DFT results

Within DFT-r2SCAN, maricite sodium nickel orthophosphate is found to have a volume per atom of 10.4 Å³ per atom. Within DFT-r2SCAN, L12 TiPd3 (Pm-3m) is found to have a ρ of 10.33 g/cm3, a formation energy ΔEcp relative to the most competing phases of 9 meV per atom, an energy of cohesion of 4.90 eV per atom and a total DOS at the Fermi energy of 0.30 per eV per atom.